Crystal, Case, Method, Remark, Highest temperature of the ALD window (scanned from 50 to 400 °C) [°C]
"AB-type thermal ALD cycle for Ru on Ru(0001) (A = Ru(cod)(CO)₃, B = N₂H₄)", "doses: 10 Pa for 2 s then 100 Pa for 10 s, with 5 s purges, cod: 1,5-cyclooctadiene", a mean-field microkinetic model on rev-vdW-DF2 (worse than guessing on published processes), "this model missed its lab check; the model has no sink for the precursor's carbon, so any that stays limits growth; no sign that the precursor is stable; rests on which adsorbates are assumed to crowd each other; the precursor may go on decomposing, so the real window may end far lower; the film may be impure", 400
"Rh thermal ALD on Rh(111) (precursor: Rh(C5H5)(C2H4)2, reactant: N₂H₄)", "doses: 10 Pa for 2 s then 100 Pa for 10 s, with 5 s purges", a mean-field microkinetic model on rev-vdW-DF2 (worse than guessing on published processes), "this model missed its lab check; the model has no sink for the precursor's carbon, so any that stays limits growth; no sign that the precursor is stable; rests on which adsorbates are assumed to crowd each other; the precursor may go on decomposing, so the real window may end far lower; the film may be impure", 400
"three-step thermal ALD of Mo on the Mo(110) surface with sequential MoOF₄, HI and H₂ exposures", "doses: 10 Pa for 2 s then 100 Pa for 10 s then 100 Pa for 10 s, with 5 s purges", a mean-field microkinetic model on rev-vdW-DF2 (worse than guessing on published processes), "this model missed its lab check; saturation is unsure, as dense layers rebuild the surface; rests on which adsorbates are assumed to crowd each other; the precursor may go on decomposing, so the real window may end far lower; the film may be impure; by-products leave only because the model's crowding weakens their binding; near this end, a gap in growth may be false, as a full layer can jam in the model", 375
"thermal ALD of RhAl on Al/Rh-terminated RhAl(110) from RhF6, then AlI3, then H2", "doses: 10 Pa for 2 s then 100 Pa for 10 s then 100 Pa for 10 s, with 5 s purges", a mean-field microkinetic model on optB88-vdW//rev-vdW-DF2 (worse than guessing on published processes), "this model missed its lab check; saturation is unsure, as dense layers rebuild the surface; the window has gaps; a dose's limit may be the assumed depth at some temperatures; near this end, the cycles swing, perhaps falsely, and their mean is taken", 400
thermal ALD cycle IrF₆ / purge / Si₂H₆ / purge for Ir on Ir(211), "doses: 10 Pa for 2 s then 100 Pa for 10 s, with 5 s purges", a mean-field microkinetic model on optB88-vdW//rev-vdW-DF2 (worse than guessing on published processes), this model missed its lab check; every site acts as a step edge in the model; some by-products' volatility is assumed, 200
thermal ALD of RhSi on Si-terminated MnP-type RhSi(011) (b < a < c) using CpRh(C2H4)2 followed by SiH₂Cl₂, "doses: 10 Pa for 2 s then 100 Pa for 10 s, with 5 s purges", a mean-field microkinetic model on optB88-vdW//rev-vdW-DF2 (worse than guessing on published processes), "this model missed its lab check; the model has no sink for the precursor's carbon, so any that stays limits growth; no sign that the precursor is stable; some by-products' volatility is assumed", 400